Computed values

Formula, Symmetry, Functional, Bulk modulus [GPa]
Ca2Ir4Ga3Sn, P-4m2, DFT-r2SCAN, 127